Q: What does hybrid DFT (HSE06) give for SrN6 in #70 (pressure: 7.5 GPa)?
A: The atomic volume is 13.1 A^3/atom.

Task: estimate the Stillinger-Weber (force field) result for Cd3HgS3Se in #38.
Answer: atomic volume 25.6 A^3/atom

Task: estimate the DFT (r2SCAN) result for Ti3Ir2ZnGa2Al in #38.
Answer: atomic volume 15.0 A^3/atom

Q: What does PBEsol+D3 give for InGaAl2P4 in P-4m2?
A: The atomic volume is 21.3 A^3/atom.

Task: estimate the DFT (r2SCAN) result for Li2InAlTe4 in #82.
Answer: atomic volume 31.8 A^3/atom

Q: What does PET-OMAD-S (machine-learned potential) give for BaTa2O6 in #12?
A: The atomic volume is 15.6 A^3/atom.

Task: estimate the DFT (PBEsol) result for NbGa in Cmcm.
Answer: atomic volume 16.2 A^3/atom

Q: What does r2SCAN+D3(BJ)-ATM give for KRhO2 in #164?
A: The atomic volume is 12.7 A^3/atom.

Task: estimate the hybrid DFT (HSE06) result for Ti3Ta3Al2C4 in P-3m1.
Answer: atomic volume 12.8 A^3/atom

Q: What does optPBE-vdW give for Ta3VN2 in #156?
A: The atomic volume is 13.0 A^3/atom.

Q: What does r2SCAN-L give for BaGeP in #187?
A: The atomic volume is 27.2 A^3/atom.

Task: estimate the DFT (LDA) result for YSCl in #59.
Answer: atomic volume 24.4 A^3/atom